DFT results

a-HfO2–largely disordered HfNi interface, with 2 interfacial O atoms per nm² | r2SCAN meta-GGA (remark: a learned potential made the glass) | work function of the parted electrode 3.812 eV | unrelaxed work of separation 4.548 J/m²
a-HfO2–largely disordered CuZr interface, with 7 interfacial O atoms per nm² | r2SCAN meta-GGA (remark: a learned potential made the glass) | work function of the parted electrode 4.030 eV
a-ZrO2–Ru3Ti interface | r2SCAN meta-GGA (remark: a learned potential made the glass) | work function of the parted electrode 4.047 eV | unrelaxed work of separation 2.815 J/m²
largely disordered Ca3Y on amorphous Al2O3 with 4.5 O/nm² between them | r2SCAN meta-GGA (remark: a learned potential made the glass) | work function of the parted electrode 2.986 eV